Simulation summary

crystal, space group, case, functional, remark, result
BaOs2P2, I4/mmm, r2SCAN structure, HSE06 + Boltzmann transport with a constant mean free path, the same calculation in r2SCAN missed its lab check; so anisotropic that a polycrystal's value can lie far from the mean, "ordinary Hall coefficient R_0 at 295 K in a weak field parallel to a (negative for electron-like carriers) 5.47 ×10⁻¹⁰ m³/C; 295 K low-field ordinary Hall coefficient (B along c, electrons negative, holes positive) -2.52 ×10⁻¹⁰ m³/C; orientation-averaged normal Hall coefficient at 295 K (low field, negative for n-type conduction) 2.80 ×10⁻¹⁰ m³/C"
orthorhombic Hf3Ni4Ge4 (hafnium nickel germanide), Immm, "r²SCAN geometry, a < b < c setting", r²SCAN + Boltzmann transport with a constant relaxation time, this method missed its lab check on Hall coefficients for a constant mean free path; so anisotropic that a polycrystal's value can lie far from the mean, "ordinary Hall coefficient R_0 at 295 K in a weak field parallel to a (negative for electron-like carriers) 39.0 ×10⁻¹⁰ m³/C; 295 K ordinary Hall coeff. (low field, B along b, − for electrons, + for holes) -0.253 ×10⁻¹⁰ m³/C; 295 K low-field ordinary Hall coefficient (B along c, electrons negative, holes positive) 48.1 ×10⁻¹⁰ m³/C; orientation-averaged normal Hall coefficient at 295 K (low field, negative for n-type conduction) 28.9 ×10⁻¹⁰ m³/C"